Crystal; Functional; Remark; net QTAIM charge on the adsorbate [e]; Δφ on adsorption at 1.16 nm² per adsorbate [eV]; Highest harmonic vibrational frequency of the adsorbate [cm^-1]
Ni(cyclo[CCHCHCHCH])(NO) adsorbed on Ni/Si-terminated NiSi(010) (axes b < a < c); rev-vdW-DF2; an adsorbate's ring lies on the surface, and has nearly left its metal; -2.81; -0.45; 3131